crystal & functional & remark & Ev(film) - Ev(substrate) [eV] & Ec(film) - Ec(substrate) [eV] \\
\hline
P3121 Te(10-10) on Pnma CaMnO3(001) & r2SCAN+rVV10 with HSE06 band edges & - & 2.30 & 0.80 \\
cubic K2SiF6(110)/orthorhombic CsS(011) interface & r2SCAN+rVV10 with HSE06 band edges & - & -6.43 & 1.06 \\
tetragonal BaWO4(001)/cubic Si(100) interface & r2SCAN+rVV10 with HSE06 band edges & - & -4.52 & 0.58 \\
cubic ZnSe(100)/orthorhombic AgCuS(010) interface & r2SCAN+rVV10 with HSE06 band edges & - & -1.57 & -0.36 \\
tetragonal LaOF(100)/cubic SrCl2(110) interface & r2SCAN+rVV10 with HSE06 band edges & - & 0.72 & 0.47 \\
hexagonal Si3N4(10-10)/orthorhombic Sn2S3(001) interface & r2SCAN+rVV10 with HSE06 band edges & - & -1.96 & 2.61 \\
tetragonal SrMoO4(101)/rhombohedral MoS2(0001) interface & r2SCAN+rVV10 with HSE06 band edges & - & -1.26 & 2.51 \\
F-43m CdSe(100) on P4/nmm NdSF(001) & r2SCAN+rVV10 with HSE06 band edges & 4f levels left out & 1.46 & 0.80 \\